NdO3Sc [#62], holes in the valence band by r²SCAN + spin-orbit coupling -> highest power factor normalised by the relaxation time at 300 K 18 ×10¹⁰ W/(m K² s), highest power factor normalised by the relaxation time at 600 K 29 ×10¹⁰ W/(m K² s), highest power factor normalised by the relaxation time at 900 K 30 ×10¹⁰ W/(m K² s)
Mg2FeH6 [Fm-3m] by r2SCAN -> theoretical direct gap Eg^dir 2.48 eV